Computed values

formula & space group & case & functional & result \\
\hline
wurtzite CdS & P6₃mc, hexagonal & uniaxial strain ∥ [0001]: -1% & DFT-r2SCAN & E(ε) − E(0) 0.490 meV atom⁻¹; uniaxial stress (+ tensile, − compressive) -0.622 GPa \\
Al₃GaO₆ & Pc, monoclinic & uniaxial strain ∥ [010]: -1% & DFT-PBEsol & E(ε) − E(0) 1.048 meV atom⁻¹; uniaxial stress (+ tensile, − compressive) -3.901 GPa \\
Al2GeTe & I-42d & +2.25% shear strain between [100] and [001] & DFT-r2SCAN & E(ε) − E(0) 1.749 meV atom⁻¹; tangential stress 0.932 GPa \\
Cs2OsO2F4 & C2/m & -1.2% uniaxial strain along [001] & DFT-r2SCAN & E(ε) − E(0) 0.200 meV atom⁻¹; uniaxial stress (+ tensile, − compressive) -0.290 GPa \\
HgZnSTe & I212121 & +0.75% uniaxial strain along [001] & DFT-PBEsol & E(ε) − E(0) 0.155 meV atom⁻¹; uniaxial stress (+ tensile, − compressive) 0.256 GPa \\
ScInZnSe₃ & Cmcm, orthorhombic & (010) in-plane biaxial strain of +2%, no out-of-plane cell relaxation & PET-OMAD-S (machine-learned potential) & E(ε) − E(0) 5.342 meV atom⁻¹; average in-plane stress (tensile positive) 1.777 GPa \\
NiSi2P3 & Imm2 & +3% uniaxial strain along [100] & MACE-MPA-0 (machine-learned potential) & E(ε) − E(0) 3.462 meV atom⁻¹; uniaxial stress (+ tensile, − compressive) 2.163 GPa \\
GaAl₃N₂P₂ & P3m1, trigonal & (0001) in-plane biaxial strain of +4.5%, no out-of-plane cell relaxation & DFT-r2SCAN & E(ε) − E(0) 46.95 meV atom⁻¹; average in-plane stress (tensile positive) 9.899 GPa \\